According to PET-MAD-S 1.6 (machine-learned potential), orthorhombic MoGeSi [Cmcm, #63] (+1% biaxial strain in the (010) plane) has an E_strain of 3.871 meV atom⁻¹ and a mean in-plane stress (negative in compression) of 4.370 GPa.